Simulation summary

r²SCAN+rVV10 run on pseudomorphic Zn on Ag(110) (remark: this method missed its lab check on wetting; two layers have merged into one denser, buckled layer) finished: incremental formation energy per atom of layer 2 vs. unstrained bulk metal = 0.07 eV, incremental formation energy per atom of layer 3 vs. unstrained bulk metal = -0.20 eV
r²SCAN+rVV10 run on pseudomorphic Fe on Ag(110) (remark: this method missed its lab check on wetting; two layers have merged into one denser, buckled layer) finished: incremental formation energy per atom of layer 2 vs. unstrained bulk metal = 0.54 eV, incremental formation energy per atom of layer 3 vs. unstrained bulk metal = -0.17 eV